[rev-vdW-DF2] decomposition of MoI4* to MoI3* + I* over silicon-terminated tetragonal MoSi2(112) with preadsorbed molybdenum (19.4 atoms/nm²), 1.24 nm² cell (remark: this method missed its lab check on clean surfaces' barriers; the surface itself rearranges; the layer rearranges into a lower form than its reference; an adsorbed state may be short-lived; it may split as it lands; the barrier may be too high, as the path starts above the reactants' lowest state; only an estimate, as no saddle converged; further bonds break past the saddle): activation barrier from the adsorbed reactant = 0.48 eV